Task: estimate the HSE06 result for SrNa₂SiS₃Se (space group Cm).
Answer: calculated direct band gap 3.927 eV, hole eff. mass (directional harmonic avg.) 1.122 m₀, isotropic shear modulus μ (Hill approximation) 17.88 GPa, E_VRH 43.20 GPa, Hill-averaged Poisson ratio 0.208 and speed of sound (longitudinal, polycrystalline) 4.027 km/s

Task: estimate the LDA result for Cs₆OTe₂ (space group Fm3̄m).
Answer: calculated direct band gap 1.332 eV

Q: What does HSE03 give for K₂CaTa₂O₇ (space group I4/mmm)?
A: The calculated direct band gap is 3.771 eV.

Q: What does HISS give for Cd₄HgS₃Te₂ (space group R3m) (+6.75% shear strain between [11-20] and [1-100])?
A: The calculated direct band gap is 0.457 eV, the strain-induced change in total energy is 9.046 meV per atom and the τ is 1.464 GPa.

Task: estimate the PBEsol result for HfTiN2S (space group I4mm) (+1% biaxial strain in the (001) plane, other dimensions held).
Answer: calculated direct band gap 0.592 eV

Q: What does HSE06 give for InGa₅AlSb₇ (space group R3m)?
A: The calculated direct band gap is 0.588 eV.

Task: estimate the DSH result for SnZrF₆ (space group Fm3̄m).
Answer: calculated direct band gap 8.090 eV

Task: estimate the M06-SX result for W₂Se₃Te (space group P3m1) (-3% biaxial strain in the (0001) plane).
Answer: calculated direct band gap 2.049 eV

Q: What does evGW0@r2SCAN give for Ca₂PF (space group Pmmn) (+3% biaxial strain in the (001) plane, other dimensions held)?
A: The calculated direct band gap is 2.642 eV.

Q: What does TASK give for Al₃P₂Bi (space group P4̄m2)?
A: The calculated direct band gap is 0.954 eV.

Task: estimate the revM06 result for Ruddlesden–Popper Sr₃Ti₂O₇ (space group I4/mmm) (-1.6% biaxial strain in the (001) plane).
Answer: calculated direct band gap 5.801 eV

Task: estimate the HSE06 result for RbCdBiI6 (space group P312) (at 3 GPa).
Answer: calculated direct band gap 3.372 eV

Q: What does r2SCAN+D3(BJ) give for Ag2ZrCl6 (space group R-3) (-1% biaxial strain in the (0001) plane)?
A: The calculated direct band gap is 3.011 eV.

Q: What does PBE0 give for Hg₃SSe₂ (space group P3m1) (-0.8% uniaxial strain along [11-20]) (remark: doubtful: the k-mesh, or the interpolation on it, may be too coarse)?
A: The calculated direct band gap is 0.550 eV.

Q: What does mTASK give for BiGaO₃ (space group Cm) (at 12 GPa) (remark: doubtful: the cell may not be fully relaxed)?
A: The calculated direct band gap is 4.065 eV.

Task: estimate the mBJ result for Hg₃Cd₅S₈ (space group R3m).
Answer: calculated direct band gap 1.545 eV